Calculated properties

According to PET-OMAD-S+D3(BJ) (machine-learned potential), monoclinic O$_{7}$ScSi$_{2}$Y in C2 (+3% biaxial strain parallel to (010)) has a volume of 12.3 Å³ per atom.